First-principles data

At the HSE06 on r²SCAN geometries level, an O atom (bonded to 1 In, 1 Ga and 2 Zn at 1.92 to 2.11 Å) in low-density a-InGaZnO4 (ρ = 5.24 g/cm³) (defect-free, quenched sample 4) (remark: such values missed their lab check; a learned potential made the glass) shows a ¹⁷O NMR quadrupolar coupling parameter C_Q of 1.56 MHz.
According to rev-vdW-DF2, the decomposition of adsorbed Si(CH3)(OC(CH3)(CHC(CH3)(O))) to adsorbed SiOC(CH3)(CHC(CH3)(O)) and adsorbed CH3 on Ru(0001) has a length of the breaking C-Si bond in the transition state of 2.41 Å, a ν‡ (magnitude of the imaginary frequency, fixed slab) of 222 1/cm, a q_ads(TS), net Bader charge of -0.40 e and a zero-point vibrational energy correction to the forward reaction barrier of -0.06 eV.
At the DD-PBE0 on HSE06 geometries level, Fe in an interstitial position in m-HfO2 (charge 0, spin 1, about C1 symmetry) shows an integrated spin density summed over all Fe sites of 2.53 electrons, an integrated spin density summed over all Hf sites of -0.47 electrons and an integrated spin density summed over all O sites of -0.07 electrons.
According to transition-state theory on r²SCAN+rVV10, the reaction O-H* + MoO2Cl2 → O-MoO2Cl* + HCl at a full inhibitor layer of ethanol (bound by EtOH + OH* → C2H5O* + H2O; 3.4 per nm²), less one molecule per cell, on amorphous SiO2 with 4.1 OH per 100 Å² of surface (1.45 nm² cell, gas at 10 Pa) (remark: not checked against measurements; one patch of a glass that a learned potential made; the slab has a lower form; with estimated vibrations) has a log10(k_des/s⁻¹) of the gaseous product at 400 °C of 12.2 and a log10 of the reaction probability at 400 °C of -4.0.
At the HSE06 level, In on Si's site next to interstitial Fe in diamond cubic Si [Fd-3m] (charge +1, spin 2, about Cs symmetry, nucleus: Si with 4 Si at 2.36 Å, 5.93 Å from the atom with the most spin, mean of 2 alike) (remark: the isotropic part lacks core polarization) shows an eigenvalue of A(²⁹Si) closest to zero of -2.56 MHz, a ²⁹Si A-tensor principal component of second-largest magnitude of -2.61 MHz and a silicon-29 hyperfine interaction along the principal axis of strongest coupling of -4.64 MHz.
According to transition-state theory on optB88-vdW//r²SCAN+rVV10, bis(acetylacetonato)dioxomolybdenum adsorbed on a full inhibitor layer of (dimethylamino)trimethylsilane (bound by SiMe3(NMe2) → SiC5H14N* + ½ H2; 2.0 per nm²) on bare Mo(110) slab (1.54 nm² cell) (remark: not checked against measurements; the inhibitors move aside, over an unknown barrier; with estimated vibrations) has an E_a(molecular desorption, 250 °C) in the Arrhenius rate law of 3.34 eV, a base-10 logarithm of the rate constant for desorption of the intact molecule in s⁻¹ at 150 °C of -17.6, a base-10 logarithm of the rate constant for desorption of the intact molecule in s⁻¹ at 250 °C of -9.9 and a base-10 logarithm of the rate constant for desorption of the intact molecule in s⁻¹ at 350 °C of -4.8.
According to PBE0-D3(BJ), the gas-phase reaction SiCl3N(C(CH3)(NCH(CH3)2))(CH(CH3)2) → CH3CH(CH3)NC(CH3)NC(CH3)CH3 + SiHCl3 (remark: not checked against measurements) has an enthalpy change for the reaction at 298 K of 177.1 kJ mol⁻¹ and a ΔS at 298 K and 1 bar of 210 J/(mol K).